First-principles data

DFT-r2SCAN run on RbCuAlN2 (P-4m2, no. 115), ε_biax = +1% in the (001) plane finished: density of states within about 0.2 eV of the Fermi level = 0.161 states/eV per atom, spin polarisation near the Fermi level = 41.12 %, largest spin moment on one atom = 0.448 μB
DFT-r2SCAN run on TiNiSi4 (R-3m, no. 166), -0.5% strain applied along the [11-20] axis finished: density of states within about 0.2 eV of the Fermi level = 0.312 states/eV per atom
DFT-PBEsol run on AuTe2I (Pmma), -2.4% biaxial strain in the (001) plane (remark: doubtful) finished: density of states within about 0.2 eV of the Fermi level = 0.121 states/eV per atom
DFT-PBE run on PdZnAl6 (Pmmm, no. 47), -1% strain applied along the [100] axis finished: density of states within about 0.2 eV of the Fermi level = 0.345 states/eV per atom, energy relative to the unstrained cell = 0.559 meV/atom, uniaxial stress, positive in tension = -0.739 GPa
DFT-PBEsol run on W6Mo (Fmmm, no. 69), ε_biax = +2% in the (010) plane finished: density of states within about 0.2 eV of the Fermi level = 0.509 states/eV per atom, energy relative to the unstrained cell = 19.72 meV/atom, mean in-plane stress, positive in tension = 9.861 GPa
DFT-r2SCAN run on PdPt5 (P-6m2, no. 187) finished: density of states within about 0.2 eV of the Fermi level = 1.773 states/eV per atom
DFT-PBE run on Ta2Mo3Co3 (Amm2, no. 38), at 2.5 GPa finished: density of states within about 0.2 eV of the Fermi level = 1.254 states/eV per atom
DFT (LDA) run on beta-H2CoO2 (remark: doubtful: the average over energy may be far from the value at the Fermi level itself, and can even change the other way) finished: density of states within about 0.2 eV of the Fermi level = 0.897 states/eV per atom